Simulation summary

Zn3SSe2 (P3m1, #156), +0.5% uniaxial strain along [1-100]; DFT-PBEsol; εs: 10.0
Sc2GaAlO6 (R3, #146); r2SCAN+rVV10 (remark: doubtful); me*: 2.63 m0
TaSi2C2Sn (P3m1, #156); rVV10; computed energy gap: 0.00 eV
Ca6GaN5 (P63/mcm, #193), on the lattice of Sr6GaN5; DFT-HSE06; computed energy gap: 1.67 eV